Computed values

| Compound | Case | Theory | Remark | Thermochemical threshold at 0 K [eV] |
|---|---|---|---|---|
| gas-phase reaction e + CrO2I2 → CrOI2 + O⁺ + 2e | - | r2SCAN-D4//ωB97X-D3(BJ) | not checked against measurements; the double hybrid and the other functionals disagree | 18.51 |
| gas-phase dissociative ionization e⁻ + BMe(OMe) → BMe⁺ + OCH3 + 2 e⁻ | - | r2SCAN-D4//ωB97X-D3(BJ) | not checked against measurements | 13.22 |
| dissociative attachment process e + BH2F → F + BH2⁻ in the gas phase | - | B2GP-PLYP-D3(BJ)//ωB97X-D3(BJ) | not checked against measurements; a ground state's spin is unsure | 7.07 |
| gas-phase dissociative ionization e⁻ + SnF4(NCMe) → SnF4 + MeCN⁺ + 2 e⁻ | NCMe: acetonitrile | ωB97M-V//ωB97X-D3(BJ) | not checked against measurements | 12.63 |
| gas-phase dissociative electron attachment e⁻ + CH2FCHF → CHF=CHF + H⁻ | parent molecule: 1,2-difluoroethyl radical | B2GP-PLYP-D3(BJ)//ωB97X-D3(BJ) | not checked against measurements | 1.11 |
| gas-phase ion-pair formation e⁻ + AlCl2(dmp) → AlCl2⁻ + dmp⁺ (rearranged) + e⁻ | dmp: 3-dimethylaminopropyl | r2SCAN-D4//ωB97X-D3(BJ) | not checked against measurements | 7.48 |
| neutral loss of NCO on electron ionization of gaseous B(NCO)3 (products: B(NCO)2⁺ + NCO + 2 e⁻) | - | ωB97M-V//ωB97X-D3(BJ) | not checked against measurements | 12.17 |
| the gas-phase dissociative ionization e⁻ + SeH(tBu) → SeH + tBu⁺ + 2 e⁻ | - | CCSD(T)//ωB97X-D3(BJ) | not checked against measurements | 9.38 |
| gas-phase DEA reaction GaCl2(OH2) + e⁻ → GaCl(OH2) + Cl⁻ | - | B2GP-PLYP-D3(BJ)//ωB97X-D3(BJ) | not checked against measurements | -1.22 |
| the gas-phase dissociative electron attachment e⁻ + GeH(NH2)2 → Ge(NH2)2 + H⁻ | - | B2GP-PLYP-D3(BJ)//ωB97X-D3(BJ) | not checked against measurements | 0.60 |
| gas-phase dissociative electron attachment e⁻ + CHF2CHF → CHF=CHF + F⁻ | parent molecule: 1,2,2-trifluoroethyl radical | r2SCAN-D4//ωB97X-D3(BJ) | not checked against measurements | -0.67 |
| the gas-phase dissociative ionization e⁻ + GaH2(OSiMe3) → GaH2⁺ + OSiMe3 + 2 e⁻ | - | PBE0-D3(BJ)//ωB97X-D3(BJ) | not checked against measurements | 11.61 |
| gas-phase dissociative ionization e⁻ + ZrCl2(OMe) → ZrCl2 + OCH3⁺ (rearranged) + 2 e⁻ | - | B2GP-PLYP-D3(BJ)//ωB97X-D3(BJ) | not checked against measurements | 12.53 |
| I⁻ + LaI(OH)⁺ ion-pair channel of gas-phase LaI2(OH) under electron impact | - | ωB97M-V//ωB97X-D3(BJ) | not checked against measurements | 6.42 |
| gas-phase dissociative ionization e⁻ + AlH2(iPr) → AlH2⁺ + iPr + 2 e⁻ | - | r2SCAN-D4//ωB97X-D3(BJ) | not checked against measurements | 9.96 |
| gas-phase dissociative ionization e⁻ + SnH3(iPr) → SnH2(iPr)⁺ + H + 2 e⁻ | - | B2GP-PLYP-D3(BJ)//ωB97X-D3(BJ) | not checked against measurements | 10.00 |